How well do first-principles methods describe SiO2 (I-42d)?

### Lattice constant c
| source | value | notes |
|---|---|---|
| measured | 7.17 Å | β-cristobalite |
| DFT-LDA | 7.284 Å | calculated |
| r2SCAN meta-GGA | 7.313 Å | calculated |

### Lattice constant a
| source | value | notes |
|---|---|---|
| measured | 5.07 Å | β-cristobalite |
| r2SCAN meta-GGA | 4.946 Å | calculated |
| DFT-LDA | 4.928 Å | calculated |